Computed values

ZnY₂BaO₅ (Pnma, no. 62), temperature: 600 K; DFT-r2SCAN; lattice thermal conductivity: 2.0 W/(m K); isotopically pure lattice thermal conductivity: 2.0 W/(m K); lattice thermal conductivity in 100 nm grains: 1.8 W/(m K); lattice thermal diffusivity: 0.71 mm²/s; isochoric heat capacity: 2.86 MJ/(m³ K); heat capacity weighted anharmonic linewidth percent of frequency: 6.8
Na₂HPO₃ (P2₁/c, no. 14); DFT-r2SCAN; rms displacement along one axis at 298 K (Na): 0.128 Å; rms displacement along one axis at 298 K (H): 0.170 Å; rms displacement along one axis at 298 K (P): 0.096 Å; rms displacement along one axis at 298 K (O): 0.123 Å